{"formula": "TaMnCo2", "sg": "Fm-3m", "case": "(110) surface, 4.2 Å film", "xc": "PBEsol+DMFT", "largest long-lived d-shell local moment in the paramagnetic state [μ_B]": 3.752, "largest instantaneous d-electron local moment [μ_B]": 3.871}
{"formula": "Sc6MnBi2", "sg": "#189", "xc": "PBEsol+DMFT", "largest long-lived d-shell local moment in the paramagnetic state [μ_B]": 0.288, "largest instantaneous d-electron local moment [μ_B]": 2.165}
{"formula": "Sr4FeSbO8", "sg": "#65", "case": "N_O (next to 1 Fe), 1 in 16", "xc": "PBEsol+DMFT", "remark": "not the ground state", "largest long-lived d-shell local moment in the paramagnetic state [μ_B]": 4.681, "largest instantaneous d-electron local moment [μ_B]": 4.712}
{"formula": "Al3NiTe4Br4", "sg": "#1", "xc": "PBEsol+DMFT", "largest long-lived d-shell local moment in the paramagnetic state [μ_B]": 0.523, "largest instantaneous d-electron local moment [μ_B]": 1.031, "quasiparticle mass renormalisation": 2.234}